DFT results

Nb3Ge on Si(111) by r²SCAN with HSE06 band edges -> electron barrier 0.436 eV, hole barrier 0.683 eV
a-Y0.8Sm0.2O1.5 gate dielectric on GaN by r²SCAN with hybrid band edges (remark: a learned potential made the glass; this method failed a lab check: barrier for electrons; 4f levels left out) -> electron barrier 1.33 eV
cubic BAs (110)/rhombohedral Al2O3 (01-12) junction by r²SCAN+rVV10 with HSE06 band edges -> valence offset (film less substrate) 4.72 eV, conduction offset (film less substrate) -1.72 eV
ZnO/Zn0.8125Mg0.1875O heterojunction on a (0001) Mg0.3125Zn0.6875O substrate by HSE06 + SOC -> electron barrier from the first layer into the second 0.246 eV, calculated first layer's gap 2.47 eV, calculated second layer's gap 2.86 eV
InPO4 (P6222) by r2SCAN -> strain at the best match to Si(111) that keeps its symmetry 19.3 %, smallest cell that fits Si(111) within 2% 244 Å², strain at the best simple match to Si(111) that keeps its symmetry 21.0 %, strain at the best simple match to Si(111) 21.0 %
trigonal CaZn2P2 (0001) grown on hexagonal CdS (10-10) by r²SCAN+rVV10 -> work of separation 0.950 J/m², shortest distance across 2.33 Å, interface dipole -0.814 eV
orthorhombic CaSc2O4 (calcium scandate) (Pnma, no. 62) by r2SCAN -> density 3.92 g/cm³, energy above competing phases -17 meV/atom, cohesive energy 6.76 eV/atom; vs measured: density = 3.89 g/cm³
cubic CoSi2 (111) grown on rhombohedral MoS2 (0001) by r²SCAN+rVV10 -> shortest distance across 2.29 Å, interface dipole 0.166 eV